compound; symmetry; system; method; remark; formation energy from the elements [eV/atom]
Zn3SeTe2; P-3m1, trigonal; -; PET-OMAD-S (machine-learned potential); -; -0.2
ordered Mg0.5Hg0.5Cl2; P-4m2, tetragonal; -; PBE+D3(BJ); -; -1.3
ordered Hg0.5Mg0.5S; P3m1, trigonal; -; rSCAN; -; -1.0
NaScN2I2; P4/mbm, tetragonal; -; TPSS; doubtful: it includes the strain energy of another functional's geometry; -0.8
La2YCr3O9; P63cm, hexagonal; -; PBE+U; -; -3.0
Fe3Rh; Fm-3m, cubic; -; DFT-PBEsol; -; 0.0
Pd2CuSn; Pmm2; -; MACE-MPA-0 (machine-learned potential); -; -0.4
ordered PbS0.5Se0.5; -; 2D slab; DFT-PBE; -; -0.5
SnC3; P-4m2, tetragonal; -; PET-OMAD-S (machine-learned potential); -; 1.4
NaAu2Ag2P4; P-3m1, trigonal; -; PET-OMat-S (machine-learned potential); -; 0.0
CdZn2OTe2; Cm, monoclinic; -; DFT (r2SCAN); -; -0.7
ordered W2Ga0.5Al0.5C; P-6m2, hexagonal; -; DFT-PBE; doubtful: it includes the strain energy of another functional's geometry; 0.0
CrCoAs; P4/nmm, tetragonal; -; PET-OMat-S (machine-learned potential); -; -0.1
RbLiTa2O6; Pmm2; -; DFT-PBE; -; -2.7
TaSiC2; P3m1, trigonal; P3m1-ordered, unlike-pair fraction 38%; DFT-PBE; doubtful: it includes the strain energy of another functional's geometry; 0.0
CaBGeN; P4/nmm, tetragonal; -; vdW-DF-cx; doubtful: it includes the strain energy of another functional's geometry; -0.6